Computed values

Y₆Cu₅Au [Cmmm, #65] by DFT (r2SCAN) -> color coordinate L* 68, CIE 1976 a* coordinate 5, color parameter b* 7, C*ab 9
Ba₃Cu₄Ga₂ [C2/m, #12] by DFT (r2SCAN) -> color coordinate L* 80, CIE 1976 a* coordinate -3, color parameter b* 7, C*ab 8
Ti3Mn [Cmcm] by DFT (r2SCAN) -> color coordinate L* 74, CIE 1976 a* coordinate 2, color parameter b* 2, C*ab 3
MgZrAs [P4/nmm, #129] by DFT (r2SCAN) -> color coordinate L* 71, CIE 1976 a* coordinate 1, color parameter b* -5, C*ab 5
Au₂PdGa [Fmmm, #69] by DFT (r2SCAN) -> color coordinate L* 81, CIE 1976 a* coordinate 3, color parameter b* 6, C*ab 6
SrPd₂B₂C [I4/mmm, #139] by DFT (r2SCAN) -> color coordinate L* 70, CIE 1976 a* coordinate 0.00, color parameter b* -3, C*ab 4
Ba₂MgAu₄In₃ [P4̄m2, #115] by DFT (r2SCAN) -> color coordinate L* 84, CIE 1976 a* coordinate -3, color parameter b* 3, C*ab 4
LaRh₆Sn₄ [P6̄m2, #187] by DFT (r2SCAN) -> color coordinate L* 78, CIE 1976 a* coordinate -1, color parameter b* 4, C*ab 4
Ti₂VMo₃ [Cmmm, #65] by DFT (r2SCAN) -> color coordinate L* 80, CIE 1976 a* coordinate -1, color parameter b* 1, C*ab 2
Ca₂Au₂Sb [Immm, #71] by r2SCAN+rVV10 -> color coordinate L* 79, CIE 1976 a* coordinate -6, color parameter b* 0.00, C*ab 6
Pt₅AgZn₄ [P4/mmm, #123] by DFT (r2SCAN) -> color coordinate L* 81, CIE 1976 a* coordinate 0.00, color parameter b* 4, C*ab 4
Ca₂Pt₄P₃ [I4̄m2, #119] by DFT (r2SCAN) -> color coordinate L* 72, CIE 1976 a* coordinate 2, color parameter b* 7, C*ab 8
V6NiAu [Pm-3] by DFT (r2SCAN) -> color coordinate L* 85, CIE 1976 a* coordinate -2, color parameter b* 6, C*ab 7
TlCrBrCl2 [P4/mmm] by r2SCAN+U+rVV10 -> color coordinate L* 32, CIE 1976 a* coordinate -4, color parameter b* -12, C*ab 12
Cu2PtGa [P4/mmm] by DFT (r2SCAN) -> color coordinate L* 79, CIE 1976 a* coordinate 4, color parameter b* 3, C*ab 5
MgZrCu [I4mm, #107] by DFT (r2SCAN) -> color coordinate L* 73, CIE 1976 a* coordinate 5, color parameter b* -5, C*ab 8
RbNa₂Te₂ [P2₁/m, #11] by r2SCAN+rVV10 -> color coordinate L* 46, CIE 1976 a* coordinate -2, color parameter b* -10, C*ab 11
In3Ga9Al2 [Immm] by DFT (r2SCAN) -> color coordinate L* 95, CIE 1976 a* coordinate 0.00, color parameter b* 0.00, C*ab 0.00
TiFeIrSn [F4̄3m, #216] by DFT (r2SCAN) -> color coordinate L* 74, CIE 1976 a* coordinate 4, color parameter b* -2, C*ab 4
Cu₃Ag₂Au₂ [C2/m, #12] by DFT (r2SCAN) -> color coordinate L* 85, CIE 1976 a* coordinate 3, color parameter b* 12, C*ab 12
PaCuPO [P4/nmm, #129] by DFT (r2SCAN) -> color coordinate L* 74, CIE 1976 a* coordinate -4, color parameter b* 1, C*ab 4
Ti₄AuC₂ [Cmcm, #63] by DFT (r2SCAN) -> color coordinate L* 73, CIE 1976 a* coordinate 0.00, color parameter b* 0.00, C*ab 0.00
Ni4Rh3 [I4/mmm] by DFT (r2SCAN) -> color coordinate L* 87, CIE 1976 a* coordinate 3, color parameter b* -1, C*ab 3
CaMgGa₄ [P6̄m2, #187] by DFT (r2SCAN) -> color coordinate L* 86, CIE 1976 a* coordinate -3, color parameter b* 0.00, C*ab 3
La₈PdGa₂ [C2/m, #12] by DFT (r2SCAN) -> color coordinate L* 84, CIE 1976 a* coordinate -1, color parameter b* 2, C*ab 2
Hf4Ir7Ga6 [Im-3m] by DFT (r2SCAN) -> color coordinate L* 79, CIE 1976 a* coordinate 1, color parameter b* -3, C*ab 3
Nb₅Ir₄Zn [P4/mmm, #123] by DFT (r2SCAN) -> color coordinate L* 80, CIE 1976 a* coordinate -2, color parameter b* -2, C*ab 3
Dy₂Pt₇In₁₆ [Cmmm, #65] by DFT (r2SCAN) -> color coordinate L* 81, CIE 1976 a* coordinate -1, color parameter b* 1, C*ab 2
Cu11As3 [Amm2] by DFT (r2SCAN) -> color coordinate L* 82, CIE 1976 a* coordinate -1, color parameter b* 3, C*ab 3
Sr₂PtP₃ [Fmmm, #69] by DFT (r2SCAN) -> color coordinate L* 70, CIE 1976 a* coordinate -3, color parameter b* 3, C*ab 4
LaSc₂In₂ [P4/mbm, #127] by DFT (r2SCAN) -> color coordinate L* 77, CIE 1976 a* coordinate 4, color parameter b* 1, C*ab 4
ScMgAgSn [Pmmm, #47] by DFT (r2SCAN) -> color coordinate L* 76, CIE 1976 a* coordinate 0.00, color parameter b* 1, C*ab 1